Calculations on CpH(ads) → Cp(ads) + H(ads) on Pt(111) with RPBE//rev-vdW-DF2 yield an activation energy (Ea) relative to the adsorbed reactant state of 0.89 eV and an ETS − E(gas-phase reactant) of 0.02 eV.
With rev-vdW-DF2, we obtain for the decomposition of CH3F* into CH3* and F* over Si/Ti-terminated TiSi2(131) in the C54 phase (lattice constants ordered a < b < c) (remark: this method missed its lab check; a structure isn't fully relaxed) an activation energy (Ea) relative to the adsorbed reactant state of 0.51 eV and an ETS − E(gas-phase reactant) of -0.29 eV.